First-principles data

rhombohedral Mn3Co3S8 in #166; DFT (r2SCAN); states at the Fermi level per eV per atom of its element (Co 3d): 0.31; states at the Fermi level per eV per atom of its element (Mn 3d): 0.39; states at the Fermi level per eV per atom of its element (S 3p): 0.22
cubic GaScAc2O6 in #225; DFT (r2SCAN); theoretical band gap: 4.3 eV
CuMgP2O7 in P-1; hybrid DFT (HSE06); theoretical band gap: 4.4 eV
tetragonal Al2FeNb in #123; DFT (r2SCAN); wavelength (dip in reflectance): 520 nm; reflectance (dip in reflectance): 46 %
tetragonal AuRhNb2 in #123; DFT (r2SCAN); states at Fermi level with spin-orbit coupling: 0.63 per eV per atom
monoclinic ThRbTe2Cl in #11; r²SCAN+rVV10; theoretical least direct gap: 2.13 eV; theoretical band gap with spin-orbit coupling: 1.89 eV
tetragonal GaRh4Sr2Ge3 in #115; DFT (r2SCAN); reflectance (450 nm): 52 %; reflectance (550 nm): 52 %; reflectance (633 nm): 59 %; reflectance (650 nm): 61 %
rhombohedral Pd7Sr3B2 in #166; DFT (r2SCAN) (remark: metallic, and in good metals electrons carry most of the heat); electronic thermal conductivity by Wiedemann Franz at 300 K: 33 W/(m K); bulk over shear modulus: 2.32; longitudinal sound speed: 4.39 km/s; transverse sound speed: 2.30 km/s; mean sound speed: 2.57 km/s; Debye temperature: 294 K; minimum lattice thermal conductivity: 0.74 W/(m K)
Fe6RhSi in P4/mmm; DFT (r2SCAN); unscreened plasma energy of free electrons: 5.08 eV; least unscreened plasma energy over polarisations: 4.93 eV; lowest plasmon: 16.75 eV; plasmonic quality −ε1/ε2 at 633 nm: 0.31; sunlight absorbed by an opaque piece: 36 %; daylight through a 10 nm film: 21 %
cubic europium selenide (EuSe) in #221; r²SCAN+rVV10; log moment slope with log volume: 0.00; hydrostatic bulk modulus: 53.4 GPa; vs expt.: EuSe (cubic, Fm-3m): bulk modulus 53 GPa
trigonal Pt6BaB4 in #164; DFT (r2SCAN); interband ε2 (3 eV): 7.5; interband ε2 (5 eV): 8.4
Sr2GaSi3 in Pmm2; DFT (r2SCAN); states at the Fermi level per eV per atom of its element (Sr 4d): 0.49; states at the Fermi level per eV per atom of its element (Ga 4s): 0.048; states at the Fermi level per eV per atom of its element (Ga 4p): 0.23; states at the Fermi level per eV per atom of its element (Si 3p): 0.21
tetragonal C24H24BN in #121; hybrid DFT (HSE06); theoretical band gap: 4.8 eV
orthorhombic IrTi3N in #63; DFT (r2SCAN); colour CIELAB (L*): 76; colour CIELAB (a*): -1; colour CIELAB (b*): 3; colour CIELAB (C*): 3
CsSnI2Br perovskite in P4/mmm, 119Sn Mössbauer spectrum; r²SCAN+rVV10; isomer shift against CaSnO3 or SnO2 (Sn): 3.86 mm/s; quadrupole splitting (Sn): -0.10 mm/s; field gradient Vzz (Sn): 1.23 ×10²¹ V/m²; field gradient's asymmetry (Sn): 0.00
triclinic C12H24Cl2N4NiO18Sr2 in #2; r²SCAN+U+rVV10; hole mass within layers: 9.7 m_e; hole density of states mass: 6.5 m_e; effective density of valence states at 300 K: 4.2e+20 per cm³; distance to the next valence band of its spin: 0.39 eV; distance to the valence top of the other spin: 0.43 eV